Q: What does DFT-PBEsol give for the Ni$_\text{Cu}$ defect in ZrCuGe$_{2}$ in P4/nmm, tetragonal (1 in every 8 substituted)?
A: The ΔE$_{sub}$ is -0.2 eV.

Task: estimate the TM result for L12 TaIr3 in Pm-3m.
Answer: density of states N(E) averaged over approximately E$_{F}$ ± 0.4 eV 0.374 states/eV per atom

Task: estimate the DFT-HSE06 result for Mg$_{3}$Nb$_{6}$O$_{11}$ in P-3m1, trigonal.
Answer: calculated widest gap in the density of states around E$_{F}$ 1.251 eV and calculated HOMO-LUMO gap 1.251 eV

Task: estimate the DFT-HSE06 result for a neutral Cu interstitial in MgZnCo4S8 in F-43m (28-atom cell).
Answer: calculated widest gap in the density of states around E$_{F}$ 0.849 eV and calculated HOMO-LUMO gap 0.000 eV

Q: What does DFT-PBEsol give for the (100) CaLa$_{2}$O$_{2}$ surface in I4/mmm, tetragonal (8.2 Å thick)?
A: The γ$_{surf}$ is 0.6 J m⁻².

Task: estimate the DFT-PBEsol result for the Hf$_\text{Sc}$ defect (10-fold site) in Sc$_{3}$Pd$_{2}$ in R-3, rhombohedral (1 in every 18 substituted).
Answer: ΔE$_{sub}$ 0.5 eV

Task: estimate the DFT-r2SCAN result for Sn$_{4}$Ge$_{2}$S$_{3}$Te$_{3}$ in Pm, monoclinic.
Answer: a-axis lattice constant 7.210 Å, lattice constant b 4.178 Å and unit-cell parameter c 11.14 Å

Task: estimate the DFT-HSE06 result for a slab model of the (10-10) surface of Ti$_{2}$Rh$_{3}$Cu (approximately 7 Å thick, {211} in cubic notation).
Answer: workfunction 4.1 eV

Q: What does DFT-PBEsol give for AuBiTe in P2$_{1}$3, cubic?
A: The Voigt-Reuss-Hill Poisson ratio ν$_{VRH}$ is 0.409, the speed of sound (longitudinal, polycrystalline) is 2.881 km s⁻¹, the shear sound speed (polycrystalline) is 1.132 km s⁻¹ and the θ$_{D}$^el is 127.1 K.

Task: estimate the DFT-r2SCAN result for the K$_\text{Ce}$ defect in CeMnNi$_{4}$ in F-43m, cubic (1 in every 4 substituted).
Answer: density of states N(E) averaged over approximately E$_{F}$ ± 0.4 eV 0.811 states/eV per atom, spin polarisation in the vicinity of the Fermi level -49.00 %, net spin magnetisation per cell 21.75 Bohr magnetons and maximum local spin moment 4.106 Bohr magnetons

Task: estimate the DFT-HSE06 result for the Ga$_\text{Zn}$ defect in B2 ZrZn (1 in every 16 substituted) (remark: doubtful: it includes the strain energy of another functional's geometry).
Answer: ΔE$_{sub}$ -0.5 eV

Task: estimate the PET-OMat-S (machine-learned potential) result for Pd$_{8}$SbTe$_{2}$ in C2/m, monoclinic.
Answer: modulus of rigidity (Hill average) 22.65 GPa, E$_{VRH}$ 63.89 GPa, Voigt-Reuss-Hill Poisson ratio ν$_{VRH}$ 0.410, speed of sound (longitudinal, polycrystalline) 3.747 km s⁻¹, shear sound speed (polycrystalline) 1.461 km s⁻¹ and θ$_{D}$^el 190.0 K